{"compound": "unsupported (011) nanosheet comprising 8 cationic layers of orthorhombic Pca21-Hf0.5Zr0.5O2", "system": "P ∥ c, alternating Hf/Zr planes, 1 × (OH⁻ on the P+ face, H⁺ on the P− face) adsorbed per 37 Å²", "method": "one-shot HSE06 on r2SCAN+rVV10 orbitals and geometries", "remark": "not checked against measurements; the bare film is only metastable", "E(products) − E(reactants) per pair of charges put on the faces when the bare slab takes up H2O [eV]": -2.592}
{"compound": "vacuum-separated ZrO2 (112) slab containing 8 cation planes and constructed from the tetragonal structure (space group P42/nmc)", "system": "indices for (a, b, c) = (3.6, 3.6, 5.2) Å, 1 H2O(ads) per 37 Å² on each side", "method": "r2SCAN+rVV10", "remark": "this method missed its lab check; the bare film is only metastable; it may have no barrier to the lower form; only metastable", "adsorption energy per H2O relative to the bare film (negative if favorable) [eV]": -2.310}